- TlPbTiBr6 in P1: r2SCAN+U+rVV10 magnetic moment at the Ti site 0.87 μB
- Ba2Pd4SnSb3 in P-4m2, 119Sn Mössbauer spectrum: r2SCAN isomer shift at Sn nuclei (CaSnO3 or SnO2 standard) 2.16 mm/s, Mössbauer quadrupole splitting of tin 1.52 mm/s, EFG Vzz (Sn) -18.4 ×10²¹ V/m², asymmetry parameter η of the Sn EFG tensor 0.00
- CsCd4P3 in P4/mmm: r2SCAN+rVV10 average volume per atom 26 Å^3/atom
- Fe2Mo2O7(SeO3)2·H2O in C2/c: r2SCAN+U effective electron mass at 17° to the a direction 26 m_e, electron effective mass along the b axis 32 m_e, electron mass 17° off the ab-plane normal 34 m_e
- Ti5GeSb3 in P6_3/mcm: r2SCAN reflectivity at 450 nm 46 %, reflectivity at 550 nm 44 %, reflectivity at 633 nm 48 %, reflectivity at 650 nm 48 %
- Ba2Mn(HPO4)2(H2PO4)2 in P2_1/c: r2SCAN+U elastic stiffness constant C46 -4.2 GPa
- AgCuF3 in P21/c: r2SCAN+U magnetic moment per atom 0.0 μ_B/atom
- LiVOsSi in F-43m: r2SCAN ΔEf -0.5 eV per atom
- Na3La2ScSe6 in C2/m: r2SCAN+rVV10 La 5d PDOS per atom integrated over occupied states 1.8, La 4f PDOS per atom integrated over occupied states 0.2, centre of gravity of the occupied La 4f states with respect to the top of the valence band -0.82 eV, Sc 3d PDOS per atom integrated over occupied states 1.6, Se 4p PDOS per atom integrated over occupied states 4.9, centre of gravity of the occupied Se 4p states with respect to the top of the valence band -1.39 eV
- Ag6Zn3F14 in P3: r2SCAN shifted to the HSE06 gap static refractive index n(0) 2.85, high-frequency dielectric constant 8.13, double refraction at long wavelengths 1.464, optical anisotropy Δn (589 nm) 1.219, lowest photon energy with direct absorption coefficient α_dir ≥ 1 μm⁻¹ 0.79 eV, calculated absorption onset energy minus bandgap 0.00 eV
- NbAl5 in P6_322: r2SCAN Al–Al nearest-neighbor distance 2.79 Å, dNN(Nb–Al) 2.79 Å
- Ba2AgP in R-3m: r2SCAN+rVV10 shifted to the HSE06 gap calculated absorption onset energy minus bandgap 0.15 eV, lowest photon energy with direct absorption coefficient α_dir ≥ 10 μm⁻¹ 1.79 eV, absorption coefficient at 589 nm from direct transitions 22 per μm, ideal solar cell efficiency for a 0.5 μm thick absorber with direct absorption only 27.5 %
- BaPd4SnP2 in P4/mmm: r2SCAN Drude plasma energy ħΩ_p 4.29 eV, RMS Fermi velocity 4.99 ×10⁵ m/s, ρλ 13.9 ×10⁻¹⁶ Ω m², lowest plasma frequency ωp 2.80 eV, max. plasma freq. 4.86 eV, ρλ product along the best axis 10.6 ×10⁻¹⁶ Ω m²
- AuO in C2/m: r2SCAN+rVV10 b-axis hole effective mass 0.37 m_e, mh* (18° from c) 1.6 m_e, hole effective mass at 18° from the normal to the bc plane 6.6 m_e
- La2CuAl6Si4 in R-3m: r2SCAN Drude plasma energy ħΩ_p 3.62 eV, RMS Fermi velocity 6.57 ×10⁵ m/s, ρλ 25.3 ×10⁻¹⁶ Ω m², lowest plasma frequency ωp 1.71 eV, max. plasma freq. 4.27 eV, ρλ product along the best axis 18.4 ×10⁻¹⁶ Ω m²
- Sr2Sb2O2Se3 in C2/m: r2SCAN Pugh's ratio B/G 1.97, longitudinal sound velocity 3.65 km s⁻¹, transverse speed of sound 2.01 km s⁻¹, average speed of sound 2.24 km s⁻¹, Debye temperature θD 232 K, minimum lattice thermal conductivity 0.51 W m⁻¹ K⁻¹
- BaRh2F12 in P-1: r2SCAN+rVV10 electron effective mass me* at 18° to [110] 11 m_e, electron effective mass me* at 19° to [1−10] 19 m_e
- LaPdZn4 in Pmma: r2SCAN La-5d N(EF) per eV per La atom 1.26, La-4f N(EF) per eV per La atom 0.14, Pd-4d N(EF) per eV per Pd atom 0.13, Zn-3d N(EF) per eV per Zn atom 0.009
- MgZr2Sn in I4/mmm: r2SCAN Im ε_inter at ħω = 3 eV 17, Im ε_inter at ħω = 5 eV 10
- ZrPdPtIn in F-43m: r2SCAN Im ε_inter at ħω = 0.5 eV 47, Im ε_inter at ħω = 0.75 eV 55, Im ε_inter at ħω = 1 eV 40, Im ε_inter at ħω = 1.25 eV 19, Im ε_inter at ħω = 1.5 eV 11, Im ε_inter at ħω = 2 eV 11
- FeCr2Te4 in C2/m: r2SCAN elastic stiffness constant C11 75.0 GPa, elastic stiffness constant C12 24.4 GPa, elastic stiffness constant C13 25.7 GPa, elastic stiffness constant C22 100 GPa, elastic stiffness constant C23 40.5 GPa, elastic stiffness constant C33 85.4 GPa
- MnFeTi2O6 in P1: r2SCAN+U EFG Vzz (Mn) -1.50 ×10²¹ V/m², asymmetry parameter η of the Mn EFG tensor 0.98, absolute value of the nuclear quadrupole coupling constant of manganese 11.9 MHz, highest Mn NQR frequency 3.17 MHz, EFG Vzz (Fe) 17.2 ×10²¹ V/m², asymmetry parameter η of the Fe EFG tensor 0.01
- Sr5Si2As6 in Pbam: r2SCAN+rVV10 EFG Vzz (Si) -2.25 ×10²¹ V/m², asymmetry parameter η of the Si EFG tensor 0.33
- Ba4(CN2)N2 in Pnma: r2SCAN b-axis hole effective mass 4.7 m_e, hole mass along the a-axis 5.3 m_e, hole mass parallel to the c-axis 16 m_e
- La5Mg in R32: r2SCAN bulk modulus B 24 GPa
- Ag3(PF6)Cl2 in C2/m: r2SCAN + spin-orbit coupling spin-splitting energy ΔE (VB) 0.00 meV, valence-band linear Rashba/Dresselhaus spin-splitting coefficient 0.00 eV Å, CB spin splitting 0.00 meV, spin-splitting coefficient αCB 0.00 eV Å
- tungsten tetraboride in P6_3/mmc: r2SCAN colour parameter L* 77, a* 0.00, color parameter b* 6, chroma in the CIE L*a*b* colour space 7
- RbAg2VBr6 in P1: r2SCAN+U+rVV10 dNN(V–Br) 2.52 Å, dNN(Ag–Br) 2.78 Å, dNN(Rb–Br) 3.25 Å
- Cr(SO4)2 in C2/m: r2SCAN+U+rVV10 D_calc 2.99 g/cc
- LaAuTe2 in P-421m: r2SCAN+rVV10 conduction-band effective mass parallel to the ab plane 0.24 m_e, conduction-band effective mass along c 0.31 m_e
- CaCu5Ga7 in Imm2: r2SCAN width of the hyperbolic region 0.00 eV, ⟨ε2^inter⟩ (800–2500 nm) 55
- clinopyroxene cobalt metagermanate: r2SCAN+U calculated volume deformation potential of the minimum direct band gap 0.41 eV, relative change in magnetic moment per unit volumetric strain, (dM/M)/(dV/V) 0.02, bulk modulus 130 GPa